Simulation summary

formula; case; functional; remark; result
interface in the body-centred cubic W(110)/CsCl-type NiAl(110) stack; sequence from the lowest layer up, 6:4 near-coincidence of surface cells, strains within 2.2%, 16° rotation between one crystal's close-packed rows and the next's; r2SCAN; an idealized interface; "interlayer spacing (between the lower W and the upper NiAl) 2.28 Å; shortest W-Al distance (between the lower W and the upper NiAl) 2.69 Å; shortest W-Ni distance (between the lower W and the upper NiAl) 2.58 Å"
fcc Cu(111) / 1 atomic plane of bcc W(110) / fcc Cu(111) junction; bottom-to-top order, 9:7:9 commensurate interface supercell (surface cells per layer), max. strain 1.7%, layer-to-layer twist of close-packed rows 7°, then 7°, top and bottom electrodes aligned; r2SCAN; an idealized interface; "interlayer spacing (between the lower Cu and the W) 2.22 Å; shortest Cu-W distance (between the lower Cu and the W) 2.60 Å"